First-principles data

Formula	Symmetry	Case	Method	Remark	Result
an N dangling bond (backed by two Si) with added H near the interface of Si2N2O on Si(001)	-	0.4 Å into the amorphous Si2N2O from interface 1	r2SCAN	one site in one model; one charge is only metastable; a lower structure may be missing; the same calculation in HSE06 missed its lab check	Fermi energy relative to the Si VBM at which charge states +1 and 0 are equally stable -0.65 eV
surface reaction cyclo[CH(O)CH2CH2CHCHCH2CH2CH](ads) → cod(ads) + O(ads) on Ru(0001)	-	cod: 1,5-cyclooctadiene	harmonic transition-state theory on RPBE//rev-vdW-DF2	-	log10 kf(200 °C) in s⁻¹ 5.0; log10 kf(300 °C) in s⁻¹ 6.5; log10 kf(400 °C) in s⁻¹ 7.5; log10 of the reverse rate constant in s⁻¹ at 300 °C, per site at unit coverages -2.1
single Li atom inserted into an amorphous SiCN:H network with 21 at.% H	-	q = +1, cell-to-cell mean	DD-PBE0 on r2SCAN geometries	not checked against measurements; the glass is a bond-switching model; the guest binds to a flaw of the glass in some cells	Em (10 Å, from lowest-energy site) 1.38 eV
Si(100) (2×1) reconstructed surface with every dimer atom capped by one H	-	reaction Si-H* + HfCp(OMe)3 → Si-Hf(C5H5)(OMe)2* + MeOH (HfCp(OMe)3 = (cyclopentadienyl)trimethoxohafnium), A = 1.18 nm² per cell	r2SCAN+rVV10	-	length of the Hf-Si bond created by the reaction, measured in the product 2.75 Å
monolayer SnTe in the SnS structure	-	εxx = εyy = -4%, non-polar configuration with a and b of the polar phase	r2SCAN	not checked against measurements	energy difference ΔE relative to the polar phase 0.33 meV per 4-atom cell
interstitial O atom in a symmetric W(110)/amorphous HfO2/W(110) structure	-	3.4 angstrom beneath interface no. 1 within the electrode, 8.8×10¹³ per square centimetre	PBEsol	one site in one model; includes a wider rearrangement of the stack; only its sign was checked against measurements	shift of the metal/oxide barrier for electrons (positive toward higher effective work function) -0.05 eV
wurtzite GaN with Sc on 25% of the cation sites	-	(0001) film at 0% biaxial strain, one quasi-random Ga36Sc12N48 cell	r2SCAN+rVV10	not checked against measurements	static dielectric tensor component ε11 = ε22 at constant strain (3 ∥ c) 10.39; static dielectric constant parallel to c at constant strain, ε∥^S 12.50
gaseous AlH2	-	name: aluminium dihydride	PBE0-D3(BJ)//ωB97X-D3(BJ)	not checked against measurements	IE_v 7.99 eV; electron affinity (vertical) 0.64 eV; EA_ad 0.99 eV; vertical detachment energy of the anion 1.25 eV
cubic RuTi	Pm-3m, #221	cobalt at the titanium position (Co_Ti)	r2SCAN	-	Bader charge on Co 0.15 e; magnetic moment on the Co atom 2.20 μ_B; trace of the relaxation volume tensor -3.1 Å3; shortest Co-Ru interatomic distance 2.69 Å; shortest Co-Ti interatomic distance 2.98 Å
quartz (SiO2)	P3_221, #154	yttrium at the silicon position (Y_Si), total magnetization (μB): 1 for q = 0, 0 for q = -1	HSE06	it has rearranged away from the named sites	ΔQ (0/-1) 10.70 amu^½ Å; maximum ionic displacement between the 0 and -1 charge states 0.92 Å
amorphous In-Ga oxide (In:Ga = 1:5)	-	Ga atom (bonded to 4 O at 1.86 to 1.91 Å), defect-free, quenched sample 1	r2SCAN with semicore states	such values missed their lab check; a learned potential made the glass	gallium-71 quadrupolar coupling C_Q 13.4 MHz
pristine (-111) facet of monoclinic-phase HfO2	-	ordered monolayer of the carboxylic acid C13H23F3O2 (R-COOH → RCOO* + H*, R = 12,12,12-trifluorododecyl, H* on a surface anion), 4.58 molecules/nm², 2 per cell	rev-vdW-DF2	this kind of calculation missed its lab check	coating thickness t (highest atom of the surface before coating to highest atom of the monolayer, H ignored) 14.7 Å
amorphous multicomponent oxide with In, Ga and Zn cations in a mole ratio of 1:1:4	-	O atom (bonded to 1 In, 1 Ga and 1 Zn at 1.88 to 2.06 Å), quenched, defect-free, sample ID 1	HSE06 on r2SCAN geometries	such values missed their lab check; a learned potential made the glass	¹⁷O quadrupolar coupling constant C_Q 5.25 MHz
MoSSe/MoSe2 van der Waals bilayer (AbA CbC, upper layer ordered Se-Mo-S from the interface)	-	bottom-up stacking notation, uppercase anions, strained into a commensurate 1×1 cell	HSE06 on r2SCAN+rVV10 geometries	not checked against measurements	calculated electronic band gap 1.73 eV
elementary step IrCl(CO)3* + Zn* → Ir(CO)3* + ZnCl* on Ir(111)	-	-	harmonic transition-state theory on r2SCAN+rVV10//rev-vdW-DF2	the same calculation in rev-vdW-DF2 missed its lab check on barriers	log10 of the reverse rate constant in s⁻¹ at 300 °C, per site at unit coverages 8.7
Σ9(114)[1-10] symmetric tilt GB in fcc Au	-	-	r2SCAN	this method missed its lab check; a lower structure may exist; may depend on the cell's size	GB energy 0.273 J/m^2; areal excess volume 0.15 Å
bare W(110)	-	reaction [CH3O3S]* + Mo(CO)6 → [CH3O3S]Mo(CO)5* + CO at a full inhibitor layer of methanesulfonic acid (bound by MeSO3H → CH3SO3* + ½ H2; 6.1 per nm²), 1.48 nm² cell, gas at 10 Pa	transition-state theory on r2SCAN+rVV10	not checked against measurements; with estimated vibrations	activation energy for reaction out of the adsorbed state from the Arrhenius equation at 250 °C 1.16 eV; lg(A/s⁻¹) for the forward reaction of the adsorbed reactant, T = 250 °C 10.0; log10 of the rate constant from the adsorbed state in s⁻¹ at 250 °C -1.1; log10 of the reverse rate constant in s⁻¹ at 250 °C 8.5; log10 of the reactive uptake coefficient at 250 °C -15.1
gas-phase reaction CH3C(O)CHO → OCHCO + CH3	-	-	r2SCAN-D4//PBE0-D3(BJ)	not checked against measurements	ΔrH(298 K) 301.4 kJ mol⁻¹
Ba-doped SrTiO3 perovskite (3 Ba replacing Sr per 4 f.u.)	-	lowest arrangement found, (001) film at +1% biaxial strain, space group Pmm2, pseudocubic axes a ≤ b	PBEsol	not checked against measurements; for one orientation of the dopants; the cell is polar, so this may be a frozen ferroelectric's response; omits the quantum motion that keeps real SrTiO3 non-polar; includes local shifts around the defects	ionic polarization calculated from formal charges 23.8 μC cm⁻²
gaseous CF2ClBr	-	name: bromochlorodifluoromethane	PBE0-D3(BJ)//ωB97X-D3(BJ)	not checked against measurements	EA_ad 1.13 eV; vertical detachment energy of the anion 2.99 eV
silicon-doped tetragonal ZrO2 (P42/nmc) with 6.25% of cation sites taken by Si and 1.56% of O sites empty without charge compensation	-	fully relaxed, single Zr30Si2O63 SQS	LDA	not checked against measurements	one third of the trace of the optical dielectric tensor 5.74
adsorbed BH3 on Rh(211)	-	-	detailed balance with unit sticking on RPBE//rev-vdW-DF2	the same calculation in rev-vdW-DF2 missed its lab check on binding energies	log10 k_des (s⁻¹) at 200 °C -6.3; log10 k_des (s⁻¹) at 300 °C -2.3; log10 k_des (s⁻¹) at 400 °C 0.5
gas-phase dissociation AlMe(SiH3) → AlMe + SiH3	-	-	PBE0-D3(BJ)//ωB97X-D3(BJ)	not checked against measurements	bond dissociation energy (BDE) at 0 K 1.59 eV
SiCl3F* → SiCl3* + F* step on the Si-terminated IrSi(011) slab (axes b < a < c)	-	-	r2SCAN+rVV10//rev-vdW-DF2	the same calculation in rev-vdW-DF2 missed its lab check; the path may rise further; only an estimate, as no saddle converged; further bonds break past the saddle	activation barrier relative to the adsorbed reactant 0.84 eV; transition-state energy relative to the gas-phase reactant 0.33 eV